Computed values

intermetallic Ca$_2$La$_3$Rh$_2$ (C2/m) was studied in DFT-r2SCAN, where its unscreened plasma energy of the conduction electrons equals 2.39 eV, its lowest bare plasma energy over all polarisations equals 1.80 eV, its lowest plasmon energy ħω_pl equals 10.29 eV, its plasmonic figure of merit −ε′/ε″ at 633 nm equals 0.26, its percentage of solar radiation absorbed by an opaque slab equals 43 % and its T$_{lum}$ (film thickness 10 nm) equals 33 %.
Within DFT-r2SCAN, B19 Mg$_{0.5}$Cd$_{0.5}$ is found to have an unscreened plasma energy of the conduction electrons of 6.85 eV, a lowest bare plasma energy over all polarisations of 6.20 eV, a lowest plasmon energy ħω_pl of 9.18 eV, a plasmonic figure of merit −ε′/ε″ at 633 nm of 1.5, a percentage of solar radiation absorbed by an opaque slab of 17 % and a T$_{lum}$ (film thickness 10 nm) of 15 %.
ordered SnAs$_{0.75}$P$_{0.25}$ (P4/mmm) was studied in DFT-r2SCAN, where its unscreened plasma energy of the conduction electrons equals 8.63 eV, its lowest plasmon energy ħω_pl equals 16.12 eV, its plasmonic figure of merit −ε′/ε″ at 633 nm equals 0.16, its percentage of solar radiation absorbed by an opaque slab equals 26 %, its T$_{lum}$ (film thickness 10 nm) equals 9 % and its width of the energy range where the principal components of Re ε differ in sign equals 0.00 eV.
Cl$_{6}$Rb$_{2}$Rh (Fm-3m) was studied in r2SCAN+rVV10, where its unscreened plasma energy of the conduction electrons equals 1.26 eV, its lowest plasmon energy ħω_pl equals 0.64 eV, its above-plasmon transparency window width equals 2.22 eV, its percentage of solar radiation absorbed by an opaque slab equals 87 %, its T$_{lum}$ (film thickness 10 nm) equals 95 % and its mean interband ε″ (800–2500 nm) equals 0.35.
VMn4Ga3 (P4/mmm) was studied in DFT-r2SCAN, where its unscreened plasma energy of the conduction electrons equals 4.18 eV, its lowest bare plasma energy over all polarisations equals 2.37 eV, its lowest plasmon energy ħω_pl equals 15.57 eV, its plasmonic figure of merit −ε′/ε″ at 633 nm equals 0.04, its percentage of solar radiation absorbed by an opaque slab equals 44 % and its T$_{lum}$ (film thickness 10 nm) equals 25 %.
Within DFT-r2SCAN, the strontium copper phosphide SrCu$_2$P$_4$ (I4/mmm) is found to have an unscreened plasma energy of the conduction electrons of 2.68 eV, a lowest bare plasma energy over all polarisations of 2.16 eV, a lowest plasmon energy ħω_pl of 15.39 eV, a percentage of solar radiation absorbed by an opaque slab of 61 %, a T$_{lum}$ (film thickness 10 nm) of 51 % and a width of the energy range where the principal components of Re ε differ in sign of 0.00 eV.
Within DFT-r2SCAN, the calcium nickel germanide CaNi$_2$Ge (P6$_3$/mmc) is found to have an unscreened plasma energy of the conduction electrons of 5.42 eV, a lowest bare plasma energy over all polarisations of 2.63 eV, a lowest plasmon energy ħω_pl of 13.22 eV, a plasmonic figure of merit −ε′/ε″ at 633 nm of 0.25, a percentage of solar radiation absorbed by an opaque slab of 42 % and a T$_{lum}$ (film thickness 10 nm) of 41 %.
Within DFT-r2SCAN, intermetallic CaRh$_2$ (P6$_3$/mmc) is found to have an unscreened plasma energy of the conduction electrons of 4.44 eV, a lowest bare plasma energy over all polarisations of 3.51 eV, a lowest plasmon energy ħω_pl of 9.82 eV, a plasmonic figure of merit −ε′/ε″ at 633 nm of 0.28, a percentage of solar radiation absorbed by an opaque slab of 35 % and a T$_{lum}$ (film thickness 10 nm) of 22 %.
Within DFT-r2SCAN, intermetallic Y$_3$Mg$_3$Pt$_2$Au (P$\bar{6}$2m) is found to have an unscreened plasma energy of the conduction electrons of 3.63 eV, a lowest bare plasma energy over all polarisations of 2.77 eV, a lowest plasmon energy ħω_pl of 12.27 eV, a plasmonic figure of merit −ε′/ε″ at 633 nm of 0.09, a percentage of solar radiation absorbed by an opaque slab of 36 % and a T$_{lum}$ (film thickness 10 nm) of 24 %.
intermetallic La$_3$Sn$_7$ (Cmmm) was studied in DFT-r2SCAN, where its unscreened plasma energy of the conduction electrons equals 3.58 eV, its lowest bare plasma energy over all polarisations equals 2.84 eV, its lowest plasmon energy ħω_pl equals 13.69 eV, its plasmonic figure of merit −ε′/ε″ at 633 nm equals 0.22, its percentage of solar radiation absorbed by an opaque slab equals 34 % and its T$_{lum}$ (film thickness 10 nm) equals 22 %.
Within r2SCAN+rVV10, the potassium cerium tin selenide K$_3$CeSn$_2$Se$_6$ (C2/m) is found to have an unscreened plasma energy of the conduction electrons of 1.45 eV, a lowest bare plasma energy over all polarisations of 0.14 eV, a lowest plasmon energy ħω_pl of 0.51 eV, an above-plasmon transparency window width of 0.00 eV, a percentage of solar radiation absorbed by an opaque slab of 74 % and a T$_{lum}$ (film thickness 10 nm) of 68 %.
Within DFT-r2SCAN, intermetallic Y$_4$ScRh$_5$ (P4/mmm) is found to have an unscreened plasma energy of the conduction electrons of 4.59 eV, a lowest plasmon energy ħω_pl of 10.82 eV, a plasmonic figure of merit −ε′/ε″ at 633 nm of 0.50, a percentage of solar radiation absorbed by an opaque slab of 40 %, a T$_{lum}$ (film thickness 10 nm) of 46 % and a width of the energy range where the principal components of Re ε differ in sign of 0.00 eV.
Within DFT-r2SCAN, intermetallic FeZn$_2$ (Cmcm) is found to have an unscreened plasma energy of the conduction electrons of 6.27 eV, a lowest bare plasma energy over all polarisations of 5.68 eV, a lowest plasmon energy ħω_pl of 14.02 eV, a plasmonic figure of merit −ε′/ε″ at 633 nm of 0.22, a percentage of solar radiation absorbed by an opaque slab of 36 % and a T$_{lum}$ (film thickness 10 nm) of 25 %.
Ti3SnCN (P-3m1) was studied in DFT-r2SCAN, where its unscreened plasma energy of the conduction electrons equals 3.72 eV, its lowest bare plasma energy over all polarisations equals 2.48 eV, its lowest plasmon energy ħω_pl equals 15.72 eV, its plasmonic figure of merit −ε′/ε″ at 633 nm equals 0.09, its percentage of solar radiation absorbed by an opaque slab equals 42 % and its T$_{lum}$ (film thickness 10 nm) equals 27 %.
Within DFT-r2SCAN, intermetallic SrPd$_4$Pt (Cmmm) is found to have an unscreened plasma energy of the conduction electrons of 4.80 eV, a lowest bare plasma energy over all polarisations of 4.02 eV, a lowest plasmon energy ħω_pl of 7.57 eV, a plasmonic figure of merit −ε′/ε″ at 633 nm of 0.47, a percentage of solar radiation absorbed by an opaque slab of 35 % and a T$_{lum}$ (film thickness 10 nm) of 25 %.
Within DFT-r2SCAN, intermetallic La$_8$RuGa$_2$ (C2/m) is found to have an unscreened plasma energy of the conduction electrons of 2.36 eV, a lowest bare plasma energy over all polarisations of 2.18 eV, a lowest plasmon energy ħω_pl of 10.97 eV, a plasmonic figure of merit −ε′/ε″ at 633 nm of 0.15, a percentage of solar radiation absorbed by an opaque slab of 37 % and a T$_{lum}$ (film thickness 10 nm) of 17 %.
Within DFT-r2SCAN, the lanthanum nickel silicide La$_3$Ni$_2$Si$_7$ (Cmmm) is found to have an unscreened plasma energy of the conduction electrons of 3.51 eV, a lowest bare plasma energy over all polarisations of 2.17 eV, a lowest plasmon energy ħω_pl of 15.34 eV, a plasmonic figure of merit −ε′/ε″ at 633 nm of 0.10, a percentage of solar radiation absorbed by an opaque slab of 40 % and a T$_{lum}$ (film thickness 10 nm) of 21 %.
Within DFT-r2SCAN, hcp technetium (P6$_3$/mmc) is found to have an unscreened plasma energy of the conduction electrons of 8.32 eV, a lowest bare plasma energy over all polarisations of 7.69 eV, a lowest plasmon energy ħω_pl of 11.18 eV, a plasmonic figure of merit −ε′/ε″ at 633 nm of 0.07, a percentage of solar radiation absorbed by an opaque slab of 29 % and a T$_{lum}$ (film thickness 10 nm) of 10 %.
the lanthanum nickel phosphide LaNi$_2$P$_2$ (I4/mmm) was studied in DFT-r2SCAN, where its unscreened plasma energy of the conduction electrons equals 4.44 eV, its lowest bare plasma energy over all polarisations equals 4.31 eV, its lowest plasmon energy ħω_pl equals 16.41 eV, its percentage of solar radiation absorbed by an opaque slab equals 43 %, its T$_{lum}$ (film thickness 10 nm) equals 40 % and its width of the energy range where the principal components of Re ε differ in sign equals 0.00 eV.
intermetallic V$_4$Mo$_2$Ru$_3$ (P$\bar{3}$m1) was studied in DFT-r2SCAN, where its unscreened plasma energy of the conduction electrons equals 4.85 eV, its lowest bare plasma energy over all polarisations equals 4.44 eV, its lowest plasmon energy ħω_pl equals 10.76 eV, its plasmonic figure of merit −ε′/ε″ at 633 nm equals 0.12, its percentage of solar radiation absorbed by an opaque slab equals 32 % and its T$_{lum}$ (film thickness 10 nm) equals 11 %.
Within DFT-r2SCAN, intermetallic Ti$_2$NiPd$_6$ (Fmmm) is found to have an unscreened plasma energy of the conduction electrons of 3.58 eV, a lowest bare plasma energy over all polarisations of 3.15 eV, a lowest plasmon energy ħω_pl of 9.30 eV, a percentage of solar radiation absorbed by an opaque slab of 39 %, a T$_{lum}$ (film thickness 10 nm) of 15 % and a width of the energy range where the principal components of Re ε differ in sign of 0.00 eV.
Within r2SCAN+rVV10, intermetallic Ba$_2$Au$_4$InBi$_3$ (P$\bar{4}$m2) is found to have an unscreened plasma energy of the conduction electrons of 3.65 eV, a lowest bare plasma energy over all polarisations of 2.08 eV, a lowest plasmon energy ħω_pl of 10.79 eV, a percentage of solar radiation absorbed by an opaque slab of 44 %, a T$_{lum}$ (film thickness 10 nm) of 26 % and a width of the energy range where the principal components of Re ε differ in sign of 0.00 eV.
Within DFT-r2SCAN, Zr$_6$CO (P$\bar{3}$1c) is found to have an unscreened plasma energy of the conduction electrons of 2.07 eV, a lowest bare plasma energy over all polarisations of 1.96 eV, a lowest plasmon energy ħω_pl of 10.22 eV, a percentage of solar radiation absorbed by an opaque slab of 46 %, a T$_{lum}$ (film thickness 10 nm) of 22 % and a width of the energy range where the principal components of Re ε differ in sign of 0.00 eV.
Within DFT-r2SCAN, Y4Ni3Pt (Pm) is found to have an unscreened plasma energy of the conduction electrons of 3.49 eV, a lowest bare plasma energy over all polarisations of 2.66 eV, a lowest plasmon energy ħω_pl of 12.99 eV, a plasmonic figure of merit −ε′/ε″ at 633 nm of 0.13, a percentage of solar radiation absorbed by an opaque slab of 40 % and a T$_{lum}$ (film thickness 10 nm) of 24 %.
H$_2$Te (hydrogen telluride) (P2$_1$/m) was studied in r2SCAN+rVV10, where its unscreened plasma energy of the conduction electrons equals 5.87 eV, its lowest bare plasma energy over all polarisations equals 0.17 eV, its lowest plasmon energy ħω_pl equals 4.81 eV, its onset of interband transitions equals 0.34 eV, its above-plasmon transparency window width equals 1.19 eV and its plasmonic figure of merit −ε′/ε″ at 633 nm equals 5.9.
Within DFT-r2SCAN, intermetallic CaLaGa$_2$ (Fm$\bar{3}$m) is found to have an unscreened plasma energy of the conduction electrons of 5.01 eV, a lowest plasmon energy ħω_pl of 11.25 eV, a percentage of solar radiation absorbed by an opaque slab of 38 %, a T$_{lum}$ (film thickness 10 nm) of 15 % and a mean interband ε″ (800–2500 nm) of 18.
Within DFT-r2SCAN, intermetallic Sc$_5$NbRu$_6$ (Immm) is found to have an unscreened plasma energy of the conduction electrons of 5.84 eV, a lowest bare plasma energy over all polarisations of 5.60 eV, a lowest plasmon energy ħω_pl of 11.33 eV, a percentage of solar radiation absorbed by an opaque slab of 43 %, a T$_{lum}$ (film thickness 10 nm) of 24 % and a width of the energy range where the principal components of Re ε differ in sign of 0.00 eV.
intermetallic Mg$_3$AgIn (Pm$\bar{3}$m) was studied in DFT-r2SCAN, where its unscreened plasma energy of the conduction electrons equals 6.06 eV, its lowest plasmon energy ħω_pl equals 10.84 eV, its plasmonic figure of merit −ε′/ε″ at 633 nm equals 1.1, its percentage of solar radiation absorbed by an opaque slab equals 19 %, its T$_{lum}$ (film thickness 10 nm) equals 17 % and its mean interband ε″ (800–2500 nm) equals 67.
Within DFT-r2SCAN, TiVWMn (F-43m) is found to have an unscreened plasma energy of the conduction electrons of 4.94 eV, a lowest plasmon energy ħω_pl of 10.68 eV, a percentage of solar radiation absorbed by an opaque slab of 40 %, a T$_{lum}$ (film thickness 10 nm) of 11 % and a mean interband ε″ (800–2500 nm) of 31.
Ag3Pt3Te8 (R-3m) was studied in r2SCAN+rVV10, where its unscreened plasma energy of the conduction electrons equals 2.72 eV, its lowest bare plasma energy over all polarisations equals 2.62 eV, its lowest plasmon energy ħω_pl equals 16.25 eV, its percentage of solar radiation absorbed by an opaque slab equals 53 %, its T$_{lum}$ (film thickness 10 nm) equals 32 % and its width of the energy range where the principal components of Re ε differ in sign equals 0.00 eV.
Within DFT-r2SCAN, Mo3NiPtN (P213) is found to have an unscreened plasma energy of the conduction electrons of 1.40 eV, a percentage of solar radiation absorbed by an opaque slab of 35 %, a T$_{lum}$ (film thickness 10 nm) of 10 % and a mean interband ε″ (800–2500 nm) of 64.
CaCuZn3 (Cmcm) was studied in DFT-r2SCAN, where its unscreened plasma energy of the conduction electrons equals 5.09 eV, its lowest bare plasma energy over all polarisations equals 4.80 eV, its lowest plasmon energy ħω_pl equals 12.18 eV, its plasmonic figure of merit −ε′/ε″ at 633 nm equals 0.62, its percentage of solar radiation absorbed by an opaque slab equals 29 % and its T$_{lum}$ (film thickness 10 nm) equals 26 %.